Formula	Space group	Functional	Result
C$_{16}$H$_{12}$FNO$_{3}$	P$\bar{1}$, #2	r²SCAN+rVV10	nearest neighbours (H–O) 0.98 Å; nearest neighbours (H–N) 1.03 Å; nearest neighbours (C–H) 1.08 Å; nearest neighbours (C–O) 1.22 Å; nearest neighbours (C–F) 1.35 Å; nearest neighbours (C–C) 1.38 Å
Se	Pbam	r²SCAN+rVV10	nearest neighbours (Se–Se) 2.36 Å
TiPdAu6	C2/m	r2SCAN meta-GGA	nearest neighbours (Au–Au) 2.83 Å; nearest neighbours (Ti–Au) 2.84 Å; nearest neighbours (Pd–Au) 2.87 Å
La$_{2}$O$_{2}$(CN$_{2}$)	P6$_{3}$/mmc, #194	r2SCAN meta-GGA	nearest neighbours (C–N) 1.23 Å; nearest neighbours (La–O) 2.40 Å
LiMnTiO$_{4}$	C2/c, #15	r²SCAN+U	nearest neighbours (Mn–O) 1.91 Å; nearest neighbours (Ti–O) 1.93 Å; nearest neighbours (Li–O) 1.96 Å
Cu$_{7}$Mn$_{11}$O$_{24}$	P1, #1	r²SCAN+U	nearest neighbours (Mn–O) 1.89 Å; nearest neighbours (Cu–O) 1.94 Å
Mn$_{3}$Pd$_{2}$Au$_{3}$	P$\bar{6}$2m, #189	r2SCAN meta-GGA	nearest neighbours (Mn–Pd) 2.65 Å; nearest neighbours (Pd–Au) 2.83 Å
Zr5TiIn3	P63/mcm	r2SCAN meta-GGA	nearest neighbours (Zr–In) 2.89 Å; nearest neighbours (Ti–Ti) 3.01 Å; nearest neighbours (Zr–Zr) 3.01 Å